AM05 run on rhombohedral Hf2Zr2NbN5 (R3m) finished: density of states within about 0.4 eV of the Fermi level = 0.338 states/eV per atom
MS2 run on AgCu2Sn (Amm2) finished: density of states within about 0.4 eV of the Fermi level = 0.257 states/eV per atom
PBEsol run on Ir2PtNiSi4 (Pm) finished: density of states within about 0.4 eV of the Fermi level = 0.241 states/eV per atom
PBE run on Mg2Sn (P-62m) finished: density of states within about 0.4 eV of the Fermi level = 0.465 states/eV per atom